First-principles data

orthorhombic Zn₃Y (001) [Pnma] by DFT-r2SCAN → E_surf 1.3 J/m2
Pt5Te6 [R-3m] by DFT-PBEsol → resistivity of a square wire of width 8 nm at room temperature, including spin-orbit coupling 31.2 μΩ cm